First-principles data

At the DFT (r2SCAN) level, interstitial Ta in monoclinic HfO2 (P21/c) (net spin 1 μB at charge +2 and 0 μB at charge +1) (remark: such energies were too low in their lab check) shows a vertical emission energy if radiative (electron capture at charge +2) of 0.57 eV and a vertical photoionization energy (electron release from charge +1) of 2.01 eV.